When the etch step (*O)2GeF2 + H2O(g) → (*O)GeF2(OH) + *OH (H2O breaking the Ge-O back bond; once the site has reacted with 1 HF; Ge in place of the reacting Si atom) on hydroxylated α-cristobalite SiO2(101) (4.9 OH/nm², single silanols) (cell area 1.63 nm²) is calculated with r2SCAN+rVV10, the Ge-O distance at the transition state (a bond that the reaction forms) is 1.87 Å, the O-H distance at the transition state (a bond that the reaction forms) is 1.16 Å, the oxygen–hydrogen separation in the transition state for the bond that breaks is 1.28 angstrom, the germanium–oxygen separation in the transition state for the bond that breaks is 2.02 angstrom and the lower limit of the transition-state imaginary vibrational frequency is 765 cm-1.
When the etch step (*Si)2(*SiH)Ge(OH) + H2O(g) → (*Si)2Ge(OH)2 + *SiH2 (H2O breaking the Ge-Si dimer bond) on Si0.5Ge0.5(100)-(2×1), with one H on each dimer atom (at the Ge that starts bonded to O at 1.81, Si at 2.40, Si at 2.42 and Si at 2.46 Å, whose 2.46 Å bond breaks, 1.22 nm² cell) is calculated with r2SCAN+rVV10 (remark: one random arrangement of the alloy), the Ge-O distance at the transition state (a bond that the reaction forms) is 2.12 Å, the Si-H distance at the transition state (a bond that the reaction forms) is 2.29 Å, the oxygen–hydrogen separation in the transition state for the bond that breaks is 1.00 angstrom and the germanium–silicon separation in the transition state for the bond that breaks is 3.22 angstrom.
When the etch step (*Ge)(*GeH)2GeH + H2O(g) → (*GeH)2GeH(OH) + *GeH (H2O breaking the Ge-Ge back bond) on H-terminated Ge(110) (one H per surface Ge atom) (cell area 1.36 nm²) is calculated with r2SCAN+rVV10 (remark: the saddle covers only a later part of the step), the Ge-O distance at the transition state (a bond that the reaction forms) is 1.92 Å, the Ge-H distance at the transition state (a bond that the reaction forms) is 1.84 Å, the oxygen–hydrogen separation in the transition state for the bond that breaks is 1.19 angstrom, the scissile Ge–Ge bond length in the transition-state geometry is 3.82 angstrom and the lower limit of the transition-state imaginary vibrational frequency is 528 cm-1.
When the etch step (*Si)GeH3 + H2O(g) → *SiH + GeH3(OH)(g) (H2O breaking the last Ge-Si back bond) on H-terminated Si(111) (one H per surface Si atom) (cell area 1.15 nm²) is calculated with r2SCAN+rVV10, the Ge-O distance at the transition state (a bond that the reaction forms) is 2.02 Å, the Si-H distance at the transition state (a bond that the reaction forms) is 2.15 Å, the oxygen–hydrogen separation in the transition state for the bond that breaks is 1.03 angstrom and the germanium–silicon separation in the transition state for the bond that breaks is 3.12 angstrom.